Calculated properties

amorphous SiO<sub>2</sub> surface with an OH density of 4.1 nm⁻², bis(cyclopentadienyl)ruthenium adsorbed on a full inhibitor layer of acetic acid (bound by AcOH + OH* → C2H3O2* + H2O; 3.4 per nm²), 1.45 nm² of surface per supercell; transition-state theory on HSE06-D3(BJ)//r²SCAN+rVV10 (remark: not checked against measurements; one patch of a glass that a learned potential made; the slab has a lower form; with estimated vibrations); Arrhenius activation energy of molecular desorption (250 °C): 0.58 eV; log10 of the rate constant of molecular desorption in s⁻¹ (150 °C): 9.3; log10 of the rate constant of molecular desorption in s⁻¹ (250 °C): 10.7; log10 of the rate constant of molecular desorption in s⁻¹ (350 °C): 11.6